Computed values

B at the Σ13 symmetric tilt grain boundary of fcc Cu with boundary plane (320) and tilt axis [001], one segregated atom for every 0.69 nm² of boundary | r²SCAN (remark: this method missed its lab check) | E_seg at the most stable segregation site, relative to an interstitial site in bulk Cu (negative if bound) -1.58 eV
Rh in place of one Al atom 5.8 Å below the Al-terminated RuAl(100) surface | BEEF-vdW on rescaled rev-vdW-DF2 geometries (remark: the same calculation in rev-vdW-DF2 missed its lab check on pure metals) | reaction energy ΔE for host + Rh(s) → Rh-substituted host + Al(s) 2.22 eV
hexagonal gallium nitride, N-site vacancy paired with a S atom occupying a N lattice site (V_N–S_N), defect charge 0, Cs point symmetry | HSE06 at r²SCAN's lattice (remark: the structure may be metastable in r2SCAN) | average S–Ga bond length over 3 bonds to the defect S 2.279 angstrom
(110) surface of MgF2, ligand transfer F* + HCOOH → HCOO* + HF, which hands HCOO to a top Mg atom (originally bonded to 5 F), surface area of 1.58 nm² per cell | rev-vdW-DF2//r²SCAN+rVV10 (remark: r2SCAN+rVV10 missed its lab check on barriers; a lower path may exist) | forward activation barrier starting from the adsorbed reactant 1.22 eV | E_TS − E_separated reactants -0.18 eV | reverse activation energy from the adsorbed products 1.23 eV | largest cumulative energy rise from any state to a later one on the reaction and desorption pathway 1.22 eV
amorphous ternary oxide containing indium and zinc in a mole ratio of 2 to 1, O atom (bonded to 2 In and 2 Zn; 3.71 Å from the defect) at interstitial H (charge -1; as a hydroxyl; nearest metals Zn at 2.5 Å, In at 2.5 Å, Zn at 2.5 Å, In at 2.9 Å and Zn at 3.1 Å) | HSE06 on r²SCAN geometries (remark: such values missed their lab check; a learned potential made the glass; it may ionize in a larger cell; metals trap two of the electrons, and in HSE06 such forms are almost never as stable as charge +1) | nuclear quadrupole coupling constant C_Q of ¹⁷O 2.41 MHz
interstitial H close to the interface of a nitrided SiO2 layer on 4H-SiC(11-20), host a-SiO2, depth from interface 1: 2.3 Å, bonded neighbors: 1 N at q = +1, 1 Si at q = -1 | HISS (remark: one site in one model; a metastable level in HSE06; its depth differs with its charge; the same calculation in HSE06 missed its lab check) | E_t − E_v (0/-1), 4H-SiC 2.01 eV
cluster of 4 Mn atoms on α-cristobalite SiO2(101) terminated by 2.4 OSi(CH3)3 and 2.4 OH groups per square nanometer, non-reacted adsorption configuration | HSE06+D3(BJ)//r²SCAN+rVV10 (remark: the same calculation in r2SCAN+rVV10 missed its lab check; may include a change of the surface itself; an atom lies within the surface; rests on an intact structure that is metastable against reacting with the surface; the flat form may be barely stable, or a saddle; its magnetic state differs between methods; the flat form isn't level) | heaped or upright form energy, taken relative to the flat-lying form -1.47 eV
pristine C54 TiSi2(001), F atom (bonded to Si and Ti of the surface) of reacted SF4 (split into S (on Si and Ti), 3 × F (on Ti) and F (on Si and Ti)), areal coverage of 0.64 per square nanometer | RPBE ΔSCF on r²SCAN+rVV10 geometries (remark: its lab check passed, but had no case like this; the thin slab distorts; the surface is metastable, as it has a lower form; other products may be lower) | F 1s BE (vs. E_F, one-point calibration to experiment) 685.06 eV